Calculated properties

Within r2SCAN on r2SCAN+rVV10 geometries, a surface Zn atom (bonded to 4 O, and to O of the adsorbate; 2.5 Å below the adsorbate-free surface's top heavy atom) beside reacted CO (turned into CHO2 (with OH from the slab, on In and Zn)) on amorphous InGaZnO₄ surface at a coverage of 6.9 OH per nm² (coverage 0.86 per nm²) (remark: one small patch, and a learned potential made the glass; the surface is metastable, as it has a lower form; other products may be lower) is found to have a net Bader charge of the zinc atom in the ground state of 1.34 e and a Bader charge on core-ionised Zn, counting the hole's positive charge of 1.95 e.
A surface Zn atom (bonded to 4 O; 1.3 Å below the adsorbate-free surface's top heavy atom; one of 2 alike) beside the adsorbed product of the step O-H* + AlCl3 → O-AlCl2* + HCl on hydroxylated wurtzite ZnO(0001) surface with 5.6 OH per nm² in bridge sites (coverage 0.92 per nm²) was studied in r2SCAN on r2SCAN+rVV10 geometries (remark: the slab has an unscreened polarization field; the product may have lower forms), where its net Bader charge of the zinc atom in the ground state equals 1.30 e, its Bader charge on core-ionised Zn, counting the hole's positive charge equals 1.88 e and its range (max − min) of Zn 2p3/2 shifts over like atoms in the initial-state approximation equals 0.32 eV.